DFT results

r2SCAN meta-GGA run on wurtzite GaN doped with 8.33% Lu on the cation sites, (0001) film, +3% epitaxial strain, one Ga44Lu4N48 SQS supercell (remark: not checked against measurements) finished: longitudinal sound speed along c at open circuit = 7.00 km/s
r2SCAN meta-GGA run on wurtzite Al0.75Sc0.25N doped with 16.7% Y on the cation sites, (0001) film, +3% epitaxial strain, one Al28Sc12Y8N48 SQS supercell (remark: not checked against measurements) finished: longitudinal sound speed along c at open circuit = 7.85 km/s
DFT (PBEsol) run on zinc- and zirconium-codoped wurtzite GaN, with 4.17% and 4.17% of cation sites occupied, respectively, cell and ions relaxed to zero stress, single Ga44Zn2Zr2N48 SQS cell (remark: not checked against measurements) finished: longitudinal sound speed along c at open circuit = 7.67 km/s
DFT (PBEsol) run on calcium- and tantalum-codoped wurtzite AlN, with 4.17% and 2.08% of cation sites occupied, respectively, cell and ions relaxed to zero stress, single Al45Ca2TaN48 SQS cell finished: longitudinal sound speed along c at open circuit = 9.95 km/s